Calculated properties

Q: What does r2SCAN give for Ac2SiO4(CO3) (space group No. 2)?
A: The mean atoms-in-molecules (AIM) charge on Ac is 2.39 e, the mean atoms-in-molecules (AIM) charge on Si is 3.30 e, the mean atoms-in-molecules (AIM) charge on C is 2.39 e and the mean atoms-in-molecules (AIM) charge on O is -1.50 e.